DFT results

DFT-PBEsol run on Ti2CN (space group R-3m), dilute Cr solute finished: E_sol(Cr_Ti) = 0.63 eV, heat of solution of chromium on the titanium sublattice at the solubility limit = 0.98 eV, misfit volume of substitutional chromium on the titanium sublattice = -2.6 Å³
DFT-PBEsol run on Ti8C2N3 (space group C2/m), dilute Cr solute finished: E_sol(Cr_Ti) = 1.26 eV, heat of solution of chromium on the titanium sublattice at the solubility limit = 1.26 eV, misfit volume of substitutional chromium on the titanium sublattice = -4.1 Å³
DFT-PBEsol run on Ti5HfC5 (space group C2/m, monoclinic), dilute Cr dopant finished: E_sol(Cr_Ti) = 1.08 eV, heat of solution of chromium on the titanium sublattice at the solubility limit = 1.08 eV, misfit volume of substitutional chromium on the titanium sublattice = -4.0 Å³